Task: estimate the DFT-r2SCAN result for Tm2AsS (#166) (remark: 4f levels left out).
Answer: calculated bandgap energy 0.00 eV

Q: What does r2SCAN+rVV10 give for AgScSeS (#160)?
A: The calculated bandgap energy is 1.39 eV.

Q: What does DFT-r2SCAN give for zinc diarsenide (#15)?
A: The calculated bandgap energy is 0.00 eV.
Experimentally, ZnAs2 (P21/c) has a band gap of 0.9 eV (298 K).

Q: What does DD-r2SCANH with spin-orbit coupling give for In(SeO3)Cl (#62)?
A: The calculated bandgap energy is 5.52 eV.

Q: What does DFT-HSE06 give for Ca6BiS2ClF10 (#107)?
A: The calculated bandgap energy is 1.28 eV.

Task: estimate the DD-RSH-CAM with spin-orbit coupling result for CuBe2BSe4 (#121).
Answer: calculated bandgap energy 3.24 eV

Q: What does G0W0 with spin-orbit coupling give for magnesium orthostannate (#91)?
A: The calculated bandgap energy is 5.79 eV.

Task: estimate the DFT-HSE06 result for Rb2MgGeO4 (#29).
Answer: calculated bandgap energy 5.26 eV